1. Bi<sub>2</sub>IO<sub>4</sub>Sm (P4/mmm, No. 123), at a temperature of 600 K: r2SCAN phonon frequency below which 50% of the heat is carried 63 cm^-1, phonon frequency below which 90% of the heat is carried 297 cm^-1
2. Cu<sub>2</sub>Se<sub>3</sub>Si (Cmc2<sub>1</sub>, No. 36), at a temperature of 600 K: r2SCAN phonon frequency below which 50% of the heat is carried 30 cm^-1, phonon frequency below which 90% of the heat is carried 60 cm^-1
3. Ba2GeSe4 (P21/m), at 300 K: r²SCAN+rVV10 phonon frequency below which 50% of the heat is carried 25 cm^-1, phonon frequency below which 90% of the heat is carried 106 cm^-1
4. Ga-1212 (Cu<sub>2</sub>GaO<sub>7</sub>Sr<sub>2</sub>Y), at a temperature of 300 K: r2SCAN phonon frequency below which 50% of the heat is carried 67 cm^-1, phonon frequency below which 90% of the heat is carried 333 cm^-1